Computed values

At the strained cells' stresses (r2SCAN) level, wurtz-stannite MgCu₂SiS₄ shows a longitudinal modulus used as AMSET input of 122 GPa.